Computed values

A surface Zr atom (bonded to 5 O, and to Cl of the adsorbate; 0.8 Å below the adsorbate-free surface's top heavy atom) beside reacted AlCl3 (split into AlCl2 (on O and Zr) and Cl (on Zr)) on bare monoclinic ZrO2(-111) (coverage 0.75 per nm²) was studied in r2SCAN on r2SCAN+rVV10 geometries (remark: other products may be lower), where its Bader atomic charge q(Zr) in the electronic ground state equals 2.61 e and its Bader charge on Zr in the core-hole state, including the charge of the hole equals 2.66 e.